DFT results

According to HSE06, interstitial chromium (Cr(i)) in zinc-blende GaAs (F-43m, No. 216) (charge +1, 5 unpaired electrons) has a direction-independent on-site spring constant k of chromium of 4.9 eV/Å².